Calculated properties

Within r2SCAN on HSE06 geometries, Sb on Si's site next to Se on Si's site in diamond cubic Si (Fd-3m) (charge 0, spin 1/2, about C3v symmetry, nucleus: Se with 3 Si at 2.42 Å, part of the defect, 2.42 Å from the atom with the most spin) (remark: probably depends on the cell's size; the isotropic part lacks core polarization; in a test radical the isotropic part was over 25% off the all-electron value) is found to have an A_iso(⁷⁷Se) of 745 MHz and a ⁷⁷Se anisotropic HFCC A_dip (A∥ = A_iso + 2A_dip) of 19.1 MHz.

Within r2SCAN+rVV10, TDMAS/bare Ta(110) (molecular adsorbate, areal density 0.81 nm⁻²) (remark: partly dissociated, with a bond stretched by over 18%; at best metastable, as a reacted form is lower in r2SCAN+rVV10) is found to have an adsorption-induced deformation energy of the surface of 0.42 eV, a ΔE_def of the adsorbate of 4.50 eV, an interaction energy between the deformed adsorbate and the deformed surface of -7.07 eV and an E_ads,nl (nonlocal dispersion part of the adsorption energy) of -0.96 eV.

Within r2SCAN ΔSCF on r2SCAN+rVV10 geometries, an N atom (in C2H7Cl2HfN2; bonded to N, 2 C and Hf) of the adsorbed product of the step O-HfCl3* + Me2NNH2 → O-HfCl2(NHNMe2)* + HCl (earlier: HfCl4 binds at O-H and loses Cl as HCl) on α-cristobalite SiO₂(101) with 4.9 Q³ silanols/nm² (0.61 nm⁻² coverage) (remark: its lab check passed, but had no case like this; the product may have lower forms) is found to have an E_B(N 1s) (adsorbate-free surface E_vac = 0, calibrated to one experimental line) of 406.00 eV.

An O atom (bonded to 3 In; 3.39 Å from the defect) at an O vacancy (charge +2; the missing O was bonded to 3 In and 1 Ga; nearest metals In at 2.3 Å, In at 2.3 Å, Ga at 2.5 Å, In at 2.9 Å and Ga at 3.6 Å) in amorphous In-Ga-O with In:Ga = 1:2 was studied in LAK on r2SCAN geometries (remark: such values missed their lab check; a learned potential made the glass; includes a lasting rearrangement of the glass), where its NQCC C_Q for ¹⁷O equals 5.00 MHz.

A surface O atom (bonded to Ga, and to Al of the adsorbate; accepting an H bond from O; 1.2 Å below the adsorbate-free surface's top heavy atom) beside the adsorbed product of the step O-H* + O-AlEt2* → (O)2AlEt* + C2H6 (earlier: AlEt3 monomer binds at O-H and loses Et as C2H6) on amorphous InGaZnO₄ with a surface OH density of 6.9 nm⁻² (0.86 nm⁻² coverage) was studied in HSE06 ΔSCF on r2SCAN+rVV10 geometries (remark: its lab check passed, but had no case like this; one small patch, and a learned potential made the glass; the surface is metastable, as it has a lower form; the product may have lower forms), where its E_B(O 1s) (adsorbate-free surface E_vac = 0, calibrated to one experimental line) equals 534.35 eV and its O 1s binding energy shift relative to the substrate peak equals -0.19 eV.

A Sr-for-Hf substitution in ferroelectric orthorhombic HfO₂ (total magnetic moment 1 μB for q = +1 and 0 μB for q = 0) was studied in DD-r2SCAN (remark: the same atoms are lower as another defect; such values missed their lab check), where its energy of the effective phonon mode at charge +1, 1D configuration coordinate for the +1/0 transition equals 28 meV, its relaxation energy in charge state 0, from the equilibrium geometry of charge state +1 equals 1.45 eV, its Huang–Rhys factor for lattice relaxation after the charge-state change +1 → 0, evaluated in charge state 0 equals 43, its energy of the effective phonon mode at charge 0, 1D configuration coordinate for the +1/0 transition equals 30 meV and its 0 K emission peak width (FWHM) for capture of a CBM electron by the +1 charge state equals 0.57 eV.

the reaction ScCp2Cl* + SiH3* → ScCp2* + SiH3Cl* on Sc/Si-terminated ScSi(010) (axes c < a < b) was studied in rev-vdW-DF2, where its length of the breaking Sc-Cl bond in the transition state equals 3.75 angstrom, its r(Cl···Si) of the newly forming bond in the transition structure equals 2.20 angstrom, its TS imaginary mode frequency with a frozen slab (absolute value) equals 29 1/cm, its net atomic Bader charges summed over the adsorbate in the transition state equals -1.40 e and its ZPE difference between transition state and initial state equals -0.04 eV.

A vacant Te lattice site in sphalerite ZnTe (q = +2, defect density 1×10²⁰ cm⁻³, without phonon-carrier scattering) was studied in r2SCAN + T-matrix and Boltzmann transport (remark: this method missed its lab check on dopants that give free carriers; the defect's scattering is probably a little low; a lower structure may have been missed; this charge state may not be the stable one), where its drop in κ_lat at T = 300 K equals 64 % and its Δ(1/κ) at 300 K equals 98 m K/kW.

Within HSE06 hybrid DFT, O-site vacancy in amorphous quaternary In–Ga–Zn–O, In:Ga:Zn = 2:1:3 (electron chemical potential at the CBM, ½O₂ as the reservoir) (remark: a learned potential made the glass; not checked against measurements) is found to have a std. dev. of formation energy over sites, q = +2 of 0.77 eV.

Within DFT-LDA, the polar Pca2₁ phase of HfO₂ with 3.12 cat.% Be and compensating vacancies on 1.56% of O sites ((001) film, in-plane biaxial strain -2%, a single quasi-random Hf₃₁BeO₆₃ configuration, best (lowest) unconstrained path found for reversing P in 32 f.u.) (remark: not checked against measurements; the path passes a structure below both polar states) is found to have a switching barrier E_b of 37.8 meV per formula unit.

polar Pca2₁ ZrO₂ with cation-site fractions of 6.25% Ba and 12.5% Ta (zero external stress, one Zr₂₆Ta₄Ba₂O₆₄ SQS supercell, one domain, index 1 for the long axis and 3 for the polar axis, pointing along P relative to fluorite) was studied in HSE06 hybrid DFT (remark: not checked against measurements), where its elastic stiffness constant C11 equals 188 GPa, its elastic stiffness constant C22 equals 320 GPa, its elastic stiffness constant C33 equals 292 GPa, its elastic stiffness constant C23 equals 87 GPa, its elastic stiffness constant C13 equals 29 GPa and its elastic stiffness constant C12 equals 62 GPa.

C grain-boundary diffusion in fcc Ir along the Σ5 (310)[001] symmetric tilt boundary was studied in DFT (PBEsol) (remark: the same calculation in r2SCAN missed its lab check), where its carbon interstitial migration energy in the [001] direction equals 0.77 eV and its carbon interstitial migration energy in the [1-30] direction equals 1.08 eV.

carbon-doped GaSb (F-43m) with a dopant concentration of 5.5×10²⁰ atoms/cm³ (3.12% of the antimony replaced) (ordered doping with neutral centers, lattice parameters constrained to undoped r2SCAN+rVV10 values, excluding spin-orbit coupling) was studied in TASK on r2SCAN geometries (remark: not checked against measurements), where its L-valley energy relative to the conduction band minimum in the undoped host equals 0.225 eV and its E_Δ − E_CBM (undoped, valley at k = 0.81 k_X) equals 0.684 eV.

Within r2SCAN + transition-state theory with a kT/h prefactor, the oxygen monovacancy in the near-interface region of HfO₂/SiO₂ on (001) Si₀.₅Ge₀.₅ under Si-matched in-plane strain (0.7 Å into the amorphous SiO2 from interface 1, the upper (001) face of Si0.5Ge0.5 against SiO2, total charge 0, reaction: Si-Si + H2O → Si-OH + H-Si) (remark: one path at one site in one model; not checked against measurements) is found to have a common logarithm of the forward rate coefficient in s⁻¹, with zero-point correction, at 125 °C of 4.4, a common logarithm of the forward rate coefficient in s⁻¹, with zero-point correction, at 400 °C of 8.1, a common logarithm of the zero-point-corrected back-reaction rate in s⁻¹ at 125 °C of -13.1 and a common logarithm of the zero-point-corrected back-reaction rate in s⁻¹ at 400 °C of -2.3.

Within HSE06+rVV10 on r2SCAN+rVV10 geometries, one Nb atom on free-standing monolayer 1T-HfSe2 with two Se vacancies, one in each face and as close as they can be (remark: the same calculation in r2SCAN+rVV10 missed its lab check; the empty opening is metastable) is found to have an E_b at the lowest-energy site, relative to the free atom (positive = bound) of 5.19 eV, an E_TS (through-sheet penetration, free atom = 0) of -3.75 eV, a most favorable site energy, adatom on the perfect sheet as reference of -1.05 eV and an energy change from an adatom on the pristine sheet to the transition state for crossing the sheet of 0.39 eV.

The reaction WF6 → WF5* + F* (dissociative adsorption) on TiN(100) surface, no adsorbates or surface termination groups (A = 1.16 nm² per surface cell) was studied in rev-vdW-DF2//r2SCAN+rVV10 (remark: not checked against measurements; its electronic state is in doubt), where its adsorption energy prior to reaction, negative for binding equals -2.94 eV.

Within r2SCAN on HSE06 geometries, an Y-for-Al substitution next to an Y-for-Al substitution in 2H-AlN (charge -1, spin 1/2, about Cs symmetry, nucleus: Y with 5 N at 2.15 to 3.03 Å, part of the defect and with the most spin, mean of 2 alike) (remark: hardly checked against measurements for such a metal; the orbital term is left out, and may be large; the isotropic part lacks core polarization) is found to have an isotropic part of the ⁸⁹Y hyperfine tensor of -44.3 MHz and an A_dip(⁸⁹Y) (A∥ = A_iso + 2A_dip) of -11.3 MHz.

Within rev-vdW-DF2, CH₃ adsorbed on CsCl-type RuSi(110), Ru/Si termination, Cl precoverage 7.2 nm⁻² (in-plane cell area 0.97 nm²) (remark: the surface itself rearranges; the layer rearranges into a higher form than its reference, and a lower one may exist) is found to have a Bader charge on the adsorbate (net) of -0.58 e, an adsorption-induced work function change of -0.04 eV and a top harmonic vibrational frequency of the adsorbed species of 3034 1/cm.

a free-standing (10-10) film of hexagonal La₂O₃, space group P-3m1, 4 cation layers thick (3.9 × 3.9 × 6.1 Å cell setting, 2×1 lateral supercell, uptake of 2 HF per 48 Å² of each surface) was studied in HSE06 on r2SCAN+rVV10 geometries (remark: not checked against measurements; sensitive to the arrangement of H; the k-mesh can miss a band edge), where its mean electron affinity χ of the two faces, referenced to the bulk conduction band minimum equals 1.29 eV.

Potassium impurity atoms dissolved in MoSi₂ (I4/mmm) (Δμ_i ≤ 0 and vacancy E_f ≥ 0 as the only bounds on the rich limits, no limits from other compounds) was studied in RPBE on r2SCAN geometries (remark: the same calculation in r2SCAN missed its lab check; may not be converged with the cell's size; this route is in doubt), where its activation energy for Si-vacancy-mediated diffusion at equilibrium under Mo-rich conditions, referenced to the most stable site equals 1.73 eV and its equilibrium activation energy for diffusion by the Si vacancy mechanism, relative to its most stable site (Si-rich limit) equals 2.42 eV.

An ordered monolayer of the thiol C11H24OS (R-SH → RS* + H*, R = 11-hydroxyundecyl, H* on a surface anion) on bare (10-10)-oriented GaN surface (grafting density 3.04 molecules/nm², 1 per simulation cell) was studied in BEEF-vdW on rev-vdW-DF2 geometries (remark: this kind of calculation missed its lab check; such changes were mostly too negative), where its coating-induced work function change Δφ from the vacuum level shift under flat-band conditions equals -0.44 eV.

zirconium diffusion along the coincidence-site-lattice interface between copper (111) and nitrogen-terminated TiN(111) (4:3 heterointerface supercell, azimuthal angle 30°, misfit strain of -2.4% and -2.4% accommodated in TiN) was studied in DFT (PBEsol) (remark: the same calculation in r2SCAN missed its lab check; an idealized interface; may depend on the cell's width), where its relative stability of the Zr interstitial/interstitialcy (energy above the lowest-energy Zr state there) equals 2.61 eV.

Tiᵢ migration in bromellite (BeO) (path: the lowest for long-range travel within one plane, charge +2) was studied in HSE06 hybrid DFT (remark: the supercell may bias an open shell's anisotropy; not checked against measurements), where its lowest principal value of the elastic dipole difference, saddle point minus orientation-averaged ground state (positive = expansive) equals -8.0 eV, its middle eigenvalue of ΔP = P_saddle − ⟨P_ground state⟩, with ⟨ ⟩ the average over orientations (positive for lattice expansion) equals -0.4 eV and its maximum eigenvalue of the elastic dipole difference P_saddle − ⟨P_gs⟩, with ⟨ ⟩ the average over orientations (positive = expansive) equals 6.6 eV.

An O atom (bonded to 1 In and 3 Zn; 3.16 Å from the defect) at an O vacancy (charge +2; the missing O was bonded to 4 Zn; nearest metals Zn at 2.1 Å, Zn at 2.4 Å, Zn at 2.5 Å, Zn at 3.1 Å and Zn at 3.2 Å) in amorphous In-Zn-O with In:Zn = 1:5 was studied in HSE06 on r2SCAN geometries (remark: such values missed their lab check; a learned potential made the glass; includes a lasting rearrangement of the glass), where its NQCC C_Q for ¹⁷O equals 4.80 MHz.

A vacancy on the C sublattice next to a F-for-C substitution in 4H-SiC (P6₃mc) (both defects at cubic (k) sites of the C sublattice, net magnetic moment 1 μB when the charge is 0 and 0 μB when it is -1) was studied in HISS (remark: this method missed its lab check), where its (0/1-) CTL above the VBM equals 2.65 eV and its (0/1-) CTL below the CBM equals 1.04 eV.

Within HSE06 hybrid DFT, V_O + F near the Al₂O₃/Al₀.₂₅Ga₀.₇₅N(0001) interface (Al₂O₃/Al₀.₂₅Ga₀.₇₅N interface #2 (N-polar, (000-1)), 1.1 Å on the amorphous Al₂O₃ side) (remark: one site in one model; a nearby site is lower; a lower state of another sort isn't counted; a lower structure may be missing; not checked against measurements) is found to have an E_bind(F) referenced to F interstitial 5.2 Å deep in a-Al₂O₃, E_F = E_V of Al₀.₂₅Ga₀.₇₅N, positive for binding of 3.44 eV.

Within r2SCAN on r2SCAN+rVV10 geometries, a Mg atom (bonded to C, and to 3 N of the surface) of adsorbed MgCp2 (with a ligand detached from its metal) on bare β-Si3N4(0001) (coverage 0.67 per nm²) (remark: the surface is metastable, as it has a lower form; partly dissociated, with a bond stretched by over 18%; at best metastable, as a reacted form is lower) is found to have a ground-state q_Bader(Mg) of 1.69 e, a Bader charge of Mg with the core hole (hole charge included) of 1.99 e and an adsorbate's uptake of Bader electrons in response to core ionisation (overstates the charge transfer) of 0.36.

Within r2SCAN meta-GGA, an O atom (bonded to 3 In; 2.73 Å from the defect) at two interstitial H from a split H2 (charge 0; as one H on metal and a hydroxyl; the metals nearest to either H are In at 1.8 Å, Zn at 2.3 Å, In at 2.6 Å, In at 2.8 Å and In at 3.2 Å) in amorphous In-Zn-O with In:Zn = 5:1 (remark: such values missed their lab check; a learned potential made the glass) is found to have a NQCC C_Q for ¹⁷O of 3.18 MHz and a η (EFG) of 0.58.

Within r2SCAN meta-GGA, Ag at the Σ = 9 (114)[1-10] symmetric tilt grain boundary in fcc Cu (number of solute atoms per unit GB area = 0.92 nm⁻²) (remark: this method missed its lab check; a lower structure may exist) is found to have a segregation energy at the most stable site, relative to the most stable site in bulk Cu (negative = bound) of -0.50 eV.

gaseous Pt(NH2)F5 was studied in ωB97M-V//ωB97X-D3(BJ) (remark: the singlet is spin-contaminated, so the true gap may be twice this; strong spin-orbit coupling is left out), where its E_S − E_T equals 3.3 kJ mol⁻¹.

Within r2SCAN+rVV10, free-standing graphene with a divacancy whose 4 rim atoms each carry one H (in a periodic sheet of 74 atoms) is found to have a total magnetic moment μ_tot (spin contribution) of 0.00 μ_B, a radius of the widest straight channel through the sheet (to the nuclei) of 1.35 Å, an out-of-plane buckling of 1.18 Å and a largest displacement of an atom as the defect relaxes of 1.49 Å.

Within HSE06 at r2SCAN's lattice, a P interstitial in 3C-GaP (charge -1, C2 symmetry, local vibrational mode: the 3rd highest of 4 found about its light atoms, in a phonon gap) (remark: its lab check passed, but had no case like this) is found to have a harmonic frequency calculated in the 64-atom host supercell with one k-point of 302 1/cm.